HfTiNbIn (P4mm); DFT-PBEsol; formation energy -0.16 eV/atom
PbInScBr6 (#149); PET-OMat-S (machine-learned potential); formation energy -1.39 eV/atom
AgGeSiAsP2 (P1); SevenNet-0 (machine-learned potential) (remark: doubtful: it relaxed to a cell whose proportions differ from the given one's by over 8%); formation energy -0.06 eV/atom
NbAu3Se4 (#215); SCAN; formation energy -0.40 eV/atom
Ta2GeSi3 (P4/nmm); TM; formation energy -0.53 eV/atom
AlNaAsH (#186); DFT-r2SCAN; formation energy -0.55 eV/atom
HgZnSe2 (Pmc21); DFT-r2SCAN; formation energy -0.53 eV/atom
Mg5CdTe6 (P31m); PET-OMAD-S (machine-learned potential); formation energy -0.75 eV/atom
GaCuHf4 (#97); DFT-PBEsol; formation energy -0.26 eV/atom
AlGa7As7Sb (#160); SCAN+rVV10 (remark: doubtful: it includes the strain energy of another functional's geometry); formation energy -0.34 eV/atom
Nb2Ta3CN4 (#187); vdW-DF2 (remark: doubtful: it includes the strain energy of another functional's geometry); formation energy -1.06 eV/atom
Zn6Se5S (#157); DFT (LDA) (remark: doubtful: it includes the strain energy of another functional's geometry); formation energy -0.69 eV/atom
Pd3SeS5 (#146); HSE06+D3(BJ); formation energy -0.32 eV/atom
CsBrF2 (R-3m); DFT-r2SCAN; formation energy -1.95 eV/atom
SnCaO2 (#59); WC; formation energy -2.12 eV/atom
Zn3HgMg2Se6 (#156); DFT-PBEsol; formation energy -0.75 eV/atom
TiSi3C4 (#38); PET-OMAD-S (machine-learned potential); formation energy -0.12 eV/atom
Tl2RbKO2 (#8); MACE-MPA-0 (machine-learned potential); formation energy -1.04 eV/atom
SnIr2MnSc2 (#164); MACE-MPA-0 (machine-learned potential); formation energy -0.60 eV/atom
RuYK2O6 (#225); r2SCAN+rVV10 (remark: doubtful: it includes the strain energy of another functional's geometry); formation energy -2.04 eV/atom
Co2PdSi2 (P4/mbm); DFT-HSE06; formation energy -0.35 eV/atom
SnHgAs2 (#122); DFT (LDA); formation energy 0.00 eV/atom
KRb3S2 (#115); DFT-PBEsol; formation energy -1.04 eV/atom
MgNbNi2 (P4/mmm); DFT (LDA); formation energy -0.15 eV/atom